Calculations on the reaction F* + H* → HF(g) (recombinative desorption) at neighbouring atoms of two dimers in one row (Ge-F and Ge-H) on otherwise H-passivated Ge(001)-2×1 surface (surface cell area 2.56 nm²) with r2SCAN+rVV10 yield a transition-state interatomic distance of the F–H bond made in the reaction of 1.19 Å, a R(Ge-H) in the transition-state geometry, bond broken of 1.87 Å, a R(Ge-F) in the transition-state geometry, bond broken of 2.05 Å and a lower bound on the imaginary vibrational wavenumber of the transition state of 965 cm⁻¹.